Y5Rh2O12 (space group C2/m), at 4 GPa by r2SCAN -> cell length a 12.19 Å, unit-cell edge length b 5.825 Å, c lattice constant 7.156 Å, theoretical density 5.762 g cm⁻³, ⟨dNN⟩ 2.102 Å, shortest Y–neighbor distance in the first coordination shell 2.274 Å
tetragonal Sc5Co4Sb (space group P4/mmm, tetragonal) by BLYP+SOC -> magnetic moment 0.04 μB/atom
Li4CuBr5 (space group R3m) by HSE06 -> cell length a 4.119 Å, c lattice constant 50.48 Å, theoretical density 3.296 g cm⁻³, ⟨dNN⟩ 2.517 Å
TiNbAs (space group P4/nmm) by HSE06 -> formation enthalpy -0.59 eV/atom